When the reaction [O]* + Ru(tmm)(CO)3 → [O]Ru(tmm)(CO)2* + CO (Ru(tmm)(CO)3 = tricarbonyl(trimethylenemethane)ruthenium) at a full inhibitor layer of acetic acid (bound by AcOH → C2H3O* + O* + ½ H2; 3.9 per nm²), less one molecule per cell, on bare Mo(110) (1.54 nm² cell) is calculated with optB88-vdW//r2SCAN+rVV10 (remark: not checked against measurements), the reaction energy before product desorption, relative to the separated reactants is -0.94 eV and the E(separated products) − E(separated reactants) is 0.58 eV. We ran LAK on r2SCAN geometries on a Zn atom (neighbours O at 2.02, 2.03 and 2.12 Å; H at 1.66 Å; nearest metal Zn at 2.80 Å; 1.54 Å from the defect) at an O vacancy holding one H (charge +1; as H on metal; the missing O was bonded to 1 In and 2 Zn; nearest metals Zn at 1.5 Å, Zn at 1.6 Å, In at 2.5 Å, Ga at 2.9 Å and Zn at 3.4 Å) in low-density a-InGaZnO4 (ρ = 5.53 g/cm³) (remark: such values missed their lab check; a learned potential made the glass) and found that its ⁶⁷Zn NMR quadrupolar coupling parameter C_Q is 19.7 MHz and its EFG asymmetry parameter η is 0.38. We ran rev-vdW-DF2 on an ordered monolayer of the thiol C6H6S (R-SH → RS* + H*, R = phenyl, H* on a surface anion) on bare monoclinic HfO2(001) (2.53 molecules per nm², 2 per cell) (remark: this kind of calculation missed its lab check; such tilts were far too large; includes a rearrangement of the surface) and found that its average angle between the molecular tails and the surface normal is 47.5 degrees. When *CH3N(C)CH2CHCH2 + *O → *CH3N(C)CH2CCH2 + *OH on Ni(111) is calculated with r2SCAN+rVV10//rev-vdW-DF2 (remark: not checked against measurements), the ΔE_rxn (species adsorbed separately) is 0.14 eV. When one H2 molecule in a-TiO2 (lowest-energy interstitial site of one cell, centre 2.49 Å from the nearest pristine host atom, shortest contact with the host H···O 2.33 Å) is calculated with r2SCAN+rVV10 (remark: not checked against measurements; a learned potential made the glass), the E_sol (vs. free gas, < 0 if bound) is 0.01 eV and the E_sol(with ZPE) − E_sol(without ZPE) is 0.15 eV. We ran LC-ωPBE-D3(BJ)/SMD//B3LYP-D4 on the wet-etch step in which aqueous HF2⁻ cleaves SiH3-H at the Si-H bond (extra explicit waters: 3, etchant: 1 M, mechanism: associative) (remark: this method missed its lab check) and found that its free energy of the pre-reaction complex with respect to the isolated reactants at 25 °C is 25.1 kJ mol⁻¹, its Gibbs energy change at 25 °C on going from the separated reactants to transition state 1 (Si-F formation accompanied by 2 H transfers) is 71.1 kJ mol⁻¹, its ΔG of the adduct intermediate with respect to the separate reactants at 25 °C is 66.7 kJ mol⁻¹, its Gibbs free energy of TS2 (Si–H bond cleavage with H transfer) relative to the separated reactants at 25 °C is 72.5 kJ mol⁻¹ and its Gibbs free energy of the product complex relative to the separated reactants at 25 °C is -55.7 kJ mol⁻¹. We ran HSE06-D3(BJ)//r2SCAN+rVV10 on an inhibitor layer of acetic acid (bound by AcOH + H* → C2H3O2* + H2) on Si(100)-(2×1) with two H per dimer, one on each dimer atom (1.18 nm² of surface per supercell) (remark: r2SCAN+rVV10 missed its lab check on layers' densities and losses; this layer may not form) and found that its differential reaction energy per molecule between coverages of 0 and 0.8 nm⁻² is -0.61 eV, its differential reaction energy per molecule between coverages of 0.8 and 1.7 nm⁻² is -0.64 eV, its differential reaction energy per molecule between coverages of 1.7 and 2.5 nm⁻² is -0.66 eV, its differential reaction energy per molecule between coverages of 2.5 and 3.4 nm⁻² is -0.68 eV, its differential reaction energy per molecule between coverages of 3.4 and 4.2 nm⁻² is -0.57 eV and its differential reaction energy per molecule between coverages of 4.2 and 5.1 nm⁻² is -0.63 eV. When sp²-bonded a-BN (132-atom supercells, 5 samples) is calculated with r2SCAN+rVV10 (remark: the glass is a bond-switching model), the density is 2.12 g/cm³. We ran scalar-relativistic CCSD(T) on the Li–Pb pair (neutral atoms, isolated) (b = 0 trajectory on the lowest electronic state found, as a function of relative translational energy) (remark: not checked against measurements) and found that its distance of closest approach at 300 eV is 0.567 Å, its distance of closest approach at 1000 eV is 0.3669 Å and its distance of closest approach at 3000 eV is 0.2283 Å. We ran r²SCAN on Ti-doped wurtzite Al0.75Sc0.25N with Ti on 12.5% of cation sites and charge-compensating vacancies on 4.17% of cation sites (zero stress, one Al28Sc12Ti6N48 special quasirandom structure (SQS)) and found that its piezoelectrically stiffened longitudinal sound velocity along the c axis is 8.25 km s⁻¹. We ran transition-state theory on HSE06-D3(BJ)//r2SCAN+rVV10 on the reaction O-[C4H12NSi]* + RuCp2 → O-Ru(C5H5)* + [C4H12NSi]C5H5 (RuCp2 = bis(cyclopentadienyl)ruthenium) at a full inhibitor layer of bis(dimethylamino)dimethylsilane (bound by SiMe2(NMe2)2 + H* → SiC4H12N* + C2H7N; 2.1 per nm²) on non-crystalline SiO2 with 4.1 surface OH groups per square nanometer (A = 1.45 nm², P = 10 Pa) (remark: not checked against measurements; a higher saddle may lie on the way; from a constrained structure, not a true saddle; one patch of a glass that a learned potential made; the slab has a lower form; with estimated vibrations) and found that its common logarithm of the net per-site reaction rate in s⁻¹ at 150 °C, competition from other reactions ignored is -46.2, its common logarithm of the net per-site reaction rate in s⁻¹ at 250 °C, competition from other reactions ignored is -37.5 and its common logarithm of the net per-site reaction rate in s⁻¹ at 350 °C, competition from other reactions ignored is -31.6. We ran rev-vdW-DF2//r2SCAN+rVV10 on tetrakis(dimethylamido)hafnium adsorbed on a full inhibitor layer of benzaldehyde (bound by benzaldehyde → C7H5O* + ½ H2; 2.0 per nm²), less one molecule per cell, on pristine W(110) (1.48 nm² of surface per supercell) (remark: not checked against measurements) and found that its energy change on adsorption of the intact molecule (negative if bound) is -1.92 eV.